Calculated properties

ωB97M-V//r²SCAN+rVV10 run on amorphous Al2O3 with 7.2×10¹⁴ OH/cm², Mo(CO)6 adsorbed on a full inhibitor layer of butylamine (bound by BuNH2 + OH* → C4H10N* + H2O; 3.6 per nm²), 1.11 nm² surface unit cell (remark: not checked against measurements; one patch of a glass that a learned potential made; the slab has a lower form) finished: E_ads of the molecule (negative = bound) = -0.63 eV
dielectric-dependent range-separated hybrid r²SCAN run on isolated copper adatom on an unsupported 2H-MoSe2 monolayer (remark: a charge is only barely stable) finished: thermodynamically stable charge state with the Fermi level at mid-gap = 1 e, highest accessible stable charge state q = 1 e, most negative stable charge state = -1 e
r2SCAN run on non-crystalline In–Ga–Zn oxide with [In]:[Ga]:[Zn] = 3:1:1, O atom (bonded to 3 In; to 4 In without the defect; 2.72 Å from the defect) at interstitial H (charge +1; as a hydroxyl; nearest metals Zn at 2.5 Å, In at 2.7 Å, Zn at 2.7 Å, In at 2.8 Å and Zn at 2.8 Å) (remark: not checked against measurements; a learned potential made the glass; without the cell's charged background, about 0.2 eV higher per unit of positive charge; with the core hole its sign may differ) finished: O 1s binding energy shift in the initial-state approximation, relative to the O mean in the pristine film = -0.12 eV, initial-state chemical shift of the O 1s XPS binding energy from the same atom's defect-free value = -0.10 eV
optB88-vdW//r²SCAN+rVV10 run on clean (0001) facet of Co, reaction Mo(NMe2)4 → Mo(NMe2)3* + NMe2* (Mo(NMe2)4 = tetrakis(dimethylamido)molybdenum), 0.84 nm² surface unit cell (remark: r2SCAN+rVV10 missed its lab check on barriers; crowded by its periodic images) finished: activation energy E_a referenced to the adsorbed state = 0.44 eV, transition-state energy relative to the separated reactants = -2.27 eV
rev-vdW-DF2 run on HCl on θ = 0.25 ML O (fcc hollows, 2×2) on Ir(111), coverage 0.98 × 10¹⁴ cm⁻², molecular state (remark: at best metastable, as a reacted form is lower in r2SCAN+rVV10) finished: min. d(Cl–Ir), adsorbate Cl to surface Ir = 2.57 angstrom
HSE06 (partly with r²SCAN force constants) + T-matrix run on zinc blende GeSi, H_i, ordered cell, defect charge +1 (remark: not checked against measurements; the real, disordered material conducts heat much less well; rough, as an atom is too loosely held to be harmonic) finished: frequency of resonant phonon scattering = 2.3 THz
r²SCAN+rVV10 run on single Mg adatom on the Mg(0001) surface (remark: this method missed its lab check on barriers) finished: lowest-barrier direction's hop activation energy = 0.021 eV
ωB97M-V//ωB97X-D3(BJ) run on AsH2(NCO)⁻(g) → AsH2⁻(g) + NCO(g) (remark: not checked against measurements) finished: dissociation energy at 0 K = 2.64 eV
r2SCAN run on gamma2′-AuCd (remark: not checked against measurements) finished: electron-phonon interaction constant lambda = 0.488, transport electron-phonon coupling constant λ_tr along a = 0.499, b-axis transport EPC constant = 0.562, transport EPC constant λ_tr (c axis) = 0.530, logarithmic average phonon frequency ω_log = 5.92 meV
scalar-relativistic MP2 run on two-atom system of uncharged Si and Mo in free space, lowest state found, impact parameter b = 0, vs. E_cm (remark: not checked against measurements) finished: internuclear separation at closest approach for E = 1 eV = 1.752 angstrom, internuclear separation at closest approach for E = 3 eV = 1.656 angstrom, internuclear separation at closest approach for E = 10 eV = 1.482 angstrom, internuclear separation at closest approach for E = 100 eV = 1.009 angstrom, internuclear separation at closest approach for E = 300 eV = 0.759 angstrom, internuclear separation at closest approach for E = 1000 eV = 0.520 angstrom
transition-state theory on HSE06-D3(BJ)//r²SCAN+rVV10 run on amorphous TiO2 with 4.1×10¹⁴ OH/cm², reaction O-H* + MoCl5 → O-MoCl4* + HCl at a full inhibitor layer of acetylacetone (enol) (bound by Hacac + OH* → C5H7O2* + H2O; 2.0 per nm²), surface cell area 1.46 nm², p = 10 Pa (remark: not checked against measurements; one patch of a glass that a learned potential made; with estimated vibrations) finished: Arrhenius parameter E_a for the rate constant from the adsorbed state at 400 °C = 0.28 eV, log10 of the forward rate constant from the adsorbed state (s⁻¹) at 400 °C = 9.8, decadic logarithm of the reverse reaction rate constant, k in s⁻¹, at 400 °C = 6.6, log10 γ (γ = reaction probability per collision) at 400 °C = -0.1
r²SCAN on HSE06 geometries run on alpha-quartz SiO2 in P3221, vacancy of Si next to interstitial H, charge +1, spin 1, about C1 symmetry, nucleus: Si with 4 O at 1.61 to 1.70 Å, 3.7 Å from the atom with the most spin finished: site spin magnetisation (Voronoi-cell integration) = 0.000 electrons
harmonic transition-state theory on optB88-vdW//rev-vdW-DF2 run on splitting of chemisorbed CH3C(CH3)NCCH2 into adsorbed CH3C(CH2)NCCH2 and a hydrogen adatom on Si-terminated CoSi2(111) (remark: the same calculation in rev-vdW-DF2 missed its lab check on barriers) finished: log10(k_f/s⁻¹) at 200 °C = 4.7, log10(k_f/s⁻¹) at 300 °C = 6.0, log10(k_f/s⁻¹) at 400 °C = 6.9, log10 of the reverse rate constant in s⁻¹ at 300 °C, per site at unit coverages = 6.6
DD-PBE0 on HSE06 geometries run on polar orthorhombic hafnia in No. 29, Va_O–Va_O complex, charge +1, spin 1/2, on the O site with 3 Hf at a mean 2.10 Å and the O site with 4 Hf at a mean 2.18 Å, about C1 symmetry, nucleus: Hf with 5 O at 2.01 to 2.20 Å, 3.92 Å from the atom with the most spin (remark: hardly checked against measurements for such a metal; the electron may be partly the host's own; the orbital term is left out, and may be large; the isotropic part lacks core polarization) finished: isotropic component of the ¹⁷⁷Hf hyperfine tensor = -30.6 MHz, dipolar ¹⁷⁷Hf hyperfine coupling constant T (A∥ = a_iso + 2T) = 6.83 MHz
HSE06 run on 4H-silicon carbide, O_i, total spin moment of 1 μB in the -1 charge state and 0 μB in the -2 charge state, with a metastable structure in the -1 charge state (remark: one charge is never the lowest (negative U); such values missed their lab check) finished: PL band width W(0 K) for electron capture by the -1 state = 0.65 eV
r²SCAN with semicore states run on amorphous In-Ga-Zn oxide (In:Ga:Zn = 2:1:3), Zn atom (bonded to 5 O at 1.97 to 2.23 Å), defect-free, quenched sample 2 (remark: such values missed their lab check; a learned potential made the glass) finished: nuclear quadrupole coupling constant C_Q of ⁶⁷Zn = 15.7 MHz
r²SCAN + transition-state theory with r²SCAN vibrations run on Os2Al3 in No. 139, off-stoichiometric, +0.2 at.% Al (remark: this method missed its lab check on diffusion in compounds; uses lower magnetic states in which it wasn't relaxed; a lower path may exist) finished: local Arrhenius slope −k_B ∂ln D/∂(1/T) at 300 °C for net-transport, non-tracer D of Al within the basal plane = 3.03 eV, log10 D of Al (D in cm²/s, net transport, not tracer) at 100 °C, perpendicular to the c axis = -47.8, log10 D of Al (D in cm²/s, net transport, not tracer) at 300 °C, perpendicular to the c axis = -33.5, log10 D of Al (D in cm²/s, net transport, not tracer) at 400 °C, perpendicular to the c axis = -29.6, in-plane (basal) D_0 for net mass transport of Al, non-tracer = 1e-07 cm²/s, activation volume for net-transport (non-tracer) diffusion of Al in the basal plane = 0.75 atomic volumes
PBEsol run on vacancy-compensated Bi-doped Hf0.5Zr0.5O2 (monoclinic, P21/c) with 12.5% Bi on cation sites and 3.12% vacancies on O sites, fully relaxed Hf14Zr14Bi4O62 supercell, one special quasi-random structure (remark: not checked against measurements) finished: average high-frequency dielectric constant ε_∞ = 5.28
r²SCAN+rVV10 run on CH4 adsorbed on hydroxylated wurtzite ZnO(10-10), with 3.0 terminal OH, 3.0 bridging OH and 3.0 H2O per nm², coverage 0.75 per nm², intact finished: nearest nonbonded approach of adsorbate H to surface Zn = 2.98 angstrom, largest Δd(C-H) on adsorption = 0.003 angstrom
LAK on r²SCAN geometries run on non-crystalline In–Ga–Zn oxide with [In]:[Ga]:[Zn] = 4:1:1, O atom (neighbours In at 2.10 Å (which has 5 O), In at 2.15 Å (5 O), In at 2.18 Å (4 O); 2.34 Å from the defect) at an O vacancy holding one H (charge -1; as H on metal; the missing O was bonded to 2 In, 1 Ga and 1 Zn; nearest metals Zn at 1.8 Å, In at 1.8 Å, Zn at 2.5 Å, In at 2.7 Å and In at 3.5 Å) (remark: such values missed their lab check; a learned potential made the glass; it may ionize in a larger cell; metals trap two of the electrons, and in HSE06 such forms are almost never as stable as charge +1) finished: ¹⁷O quadrupolar coupling constant C_Q = 5.45 MHz, asymmetry parameter of the nuclear quadrupole interaction = 0.20
RPBE-D3//r²SCAN+rVV10 run on thiophene adsorbed on bare Cu2O(111), coverage 0.81 × 10¹⁴ cm⁻², molecular state (remark: not checked against measurements) finished: adsorption energy E_ads (negative = exothermic) = -1.44 eV
PBEsol run on RhSi in Pnma, jump of one host Rh atom into a neighboring Rh vacancy, 3.09 Å jump with fractional vector 0, -1, 0 (remark: not checked against measurements) finished: energy barrier E_b = 2.77 eV
HSE06 on r²SCAN geometries run on P6_3mc GaN with a substitutional Zn_Ga concentration of 9.2×10²⁰ cm⁻³ (2.08% of Ga sites), neutral dopants on a regular lattice, r2SCAN cell of the dopant-free crystal, SOC off (remark: not checked against measurements) finished: zone-folding-corrected Fermi velocity ratio v_F(doped)/v_F(undoped band) = 0.97, unfolded spectral weight at the Fermi level = 78 %, relative Zn weight in the band's Fermi-surface states = 4.4 %, replaced-atom character of the undoped band at the Fermi surface = 0.5 %
RPBE run on Ni2Si in Pnma, P on Ni's site, the 4c Ni site whose nearest neighbor is Si at 2.32 Å (remark: not checked against measurements) finished: E_f − E_f,min for P sites, Ni-rich limit bounded by zero native defect formation energy = 3.31 eV, E_f − E_f,min for P sites, Si-rich limit bounded by zero native defect formation energy = 0.24 eV, ΔE_f relative to the most stable P site (midpoint chemical potentials) = 1.77 eV